First-principles data

CH3-functionalized a-SiO2 with 4.1 Si-CH3 sites per nm², C atom (in C2H4O2; bonded to 3 H and C) of reacted acetic acid (turned into C3H7O2 (with CH3 from the slab, on Si)), θ = 0.69 nm⁻² | HSE06 ΔSCF on r2SCAN+rVV10 geometries (remark: its lab check passed, but had no case like this; one small patch, and a learned potential made the glass; other products may be lower) | C 1s XPS peak position on a binding-energy scale zeroed at the adsorbate-free surface's vacuum level and calibrated with one measured line 289.60 eV